Calculated properties

According to DD-r²SCAN, the complex formed by La on the Hf site and Ta on the Hf site in o-HfO2 (#29) (energetically preferred configuration in each charge state) (remark: not checked against measurements) has a relaxation volume of the defect with charge -3, electron chemical potential at the VBM of 18.1 Å³ and a relaxation volume ΔV_rel of the -3 charge state, Fermi energy at the conduction band edge of 12.7 Å³.
At the HSE06 level, the complex formed by Hf on the Al site and O on the N site in aluminum nitride (AlN) (charge -1, spin 1/2, about Cs symmetry, nucleus: N with 4 Al at 1.88 to 1.92 Å, 3.53 Å from the atom with the most spin, mean of 2 alike) shows a PAW-sphere p spin population of the atom of 0.013 electrons.
According to PBEsol ΔSCF on r²SCAN+rVV10 geometries, an F atom (bonded to Ta; F-Ta 1.88 Å; one of 4 alike) of intact adsorbed TaF5 on clean Cu(111) (adsorbed at a surface density of 1.14 × 10¹⁴ per cm²) (remark: not checked against measurements) has a ΔE_B(F 1s) + Φ(adsorbate-free surface), relative to the average over 5 F bonded to Ta in gaseous TaF5 of -3.39 eV.
According to PBEsol ΔSCF on HSE06 geometries, a Si atom (bonded to 3 N at 1.76 to 2.03 Å; 3.7 Å from the defect's centre; 5.4 Å into the amorphous Si3N4 from the other interface) at an N vacancy (charge -3; 5.8 Å into the amorphous Si3N4 from the interface) in a stack of SiO2/Si3N4 interface (remark: atoms' shifts narrowly missed their lab check; one small model of the interface; atoms move off their sites; a lower structure may be missing; the frozen core made Si's shifts 12% too large in test molecules) has a Si 2p binding energy shift relative to the average inside the defect-free amorphous Si3N4 of -2.65 eV, a Si 2p initial-state shift with respect to the average binding energy in the interior of the amorphous Si3N4 without the defect of -2.51 eV and a Si 2p CLS, screening part (ref. mean line inside defect-free a-Si3N4) of -0.14 eV.
According to r2SCAN, a Zn atom (bonded to 4 O; 3.54 Å from the defect) at interstitial H (charge -1; as a hydroxyl; nearest metals Ga at 2.5 Å, Zn at 2.6 Å, Zn at 2.7 Å, Zn at 2.8 Å and Ga at 2.8 Å) in amorphous ternary oxide containing gallium and zinc in a mole ratio of 1 to 2 (remark: not checked against measurements; a learned potential made the glass; metals trap two of the electrons, and in HSE06 such forms are almost never as stable as charge +1; without the cell's charged background, about 0.2 eV higher per unit of positive charge; with the core hole its sign may differ) has an initial-state chemical shift of the Zn 1s binding energy from its mean in the defect-free film of -0.02 eV and a Zn 1s BE shift (initial state only, same atom, defective minus pristine) of -0.25 eV.
According to optB88-vdW//rev-vdW-DF2, an adlayer of CoCp on Co/Si-terminated CoSi2(110) (1.62 nm² surface supercell) (remark: not checked against measurements; a forced packing, past saturation) has a ΔE_f per adsorbate at 4.9 nm^-2 vs. Co(s), CH4(g), H2(g), mean of 5.66 eV.
At the r2SCAN level, Cr on the Hf site in hafnium zirconium oxide (HfZrO4) (#7) (spin magnetic moments of 3 and 4 μB in charge states -1 and -2, respectively) (remark: the host also self-traps holes; such energies were too low in their lab check) shows a vertical emission energy for recombination of a valence band hole with the defect in charge state -2 of 2.47 eV.
According to HSE06 on r²SCAN geometries, GaN (P63mc) with F on 6.25% of the N sites (2.7×10²¹ cm⁻³) (periodic array of neutral dopants, at the undoped r2SCAN lattice, site symmetry m, no spin-orbit coupling) (remark: not checked against measurements; another form is close in energy, and other methods may prefer it) has a change in VBM energy due to doping, with the host atom cores as reference of -0.146 eV, a valence-band-edge spectral weight after doping of 83 % and a projection of the VBM state onto F of 0.4 %.